First-principles data

Formula  Space group  Case  Theory  E_form [eV atom⁻¹]
CrO32Sc7V8  C2  -  DFT-r2SCAN  -3.0
PZT 40/60  Pmm2  -  r²SCAN+U  -2.6
Bi4La2O9  C2  -  DFT-r2SCAN  -2.1
TiAl3-type Ga3Ta  -  -  DFT (LDA)  -0.2
N6TiZr5  C2/m  -  DFT-PBEsol  -1.9
Nb3W2B6  Cmmm  -  DFT-r2SCAN  -0.7
Al16Co8O  F-43m  spin-unpolarized  DFT-r2SCAN  -0.3
CoFe4Si  P3m1  -  DFT-r2SCAN  -0.2
O32OsSc8V7  I-4  -  DFT-r2SCAN  -3.0
Sn2Te5  C2/m  -  DFT-r2SCAN  -0.1
Se8TaZr3  R-3m  -  DFT-r2SCAN  -1.4
CoNbRu  I4mm  -  DFT-r2SCAN  -0.1